Calculated properties

rhombohedral Al₃AsIn₄P₆ (#160)
functional: r2SCAN+D3(BJ)-ATM
electron effective mass: 0.39 m0

Rb2PN5 (Fmmm)
functional: r2SCAN+D3(BJ)
electron effective mass: 1.07 m0

rhombohedral Ge₅N₈Zr (#166)
functional: AM05
electron effective mass: 0.19 m0

BeZn3TeS3 (Cm)
functional: DFT (PBEsol)
electron effective mass: 0.22 m0

monoclinic GaPS₂Se₂ (#5)
functional: DFT (PBEsol)
electron effective mass: 0.64 m0

monoclinic Cu₂O₂Sn (#15)
functional: WC
electron effective mass: 0.34 m0

rosiaite-type CaO₆Sb₂, -1.5% equibiaxial strain in (0001)
functional: rev-vdW-DF2
electron effective mass: 0.40 m0

trigonal AgF₆KPb (#149)
functional: hybrid DFT (HSE06)
electron effective mass: 0.88 m0

TlInCd2F4Cl2 (I4mm)
functional: mTASK
electron effective mass: 0.55 m0

monoclinic HfMgO₃ (#12)
functional: r2SCAN+D3(BJ)
electron effective mass: 0.43 m0

monoclinic Ag₂HgSSe₃Si (#8)
functional: BEEF-vdW
electron effective mass: 0.13 m0

cubic AsRhTi (#216)
functional: DFT (r2SCAN)
electron effective mass: 0.62 m0